DFT (r2SCAN) predicts that Os on Zn's site in wurtzite ZnO (P63mc) (charge +2) has a QTAIM charge of a single Zn atom 5.3 Å away from the defect centre of 1.23 e.

r2SCAN on r2SCAN+rVV10 geometries gives a surface Zn atom (bonded to 3 O, and to Cl of the adsorbate; 0.6 Å below the adsorbate-free surface's top heavy atom) beside intact adsorbed ZnCl2 on amorphous InGaZnO$_{4}$ with a surface OH density of 6.9 nm⁻² (surface coverage 0.86 nm⁻²) (remark: one small patch, and a learned potential made the glass; the surface is metastable, as it has a lower form; a bond of the surface opens) a Bader charge on Zn in the ground state of 1.31 e and a Bader charge of Zn with the core hole (hole charge included) of 1.91 e.